First-principles data

Compound & Space group & System & Theory & Average nearest-neighbor distance ⟨d$_{NN}$⟩ [Å] \\
\hline
AgNiF$_4$ & P2$_1$/c & 90° spin spiral & PBEsol & 1.953 \\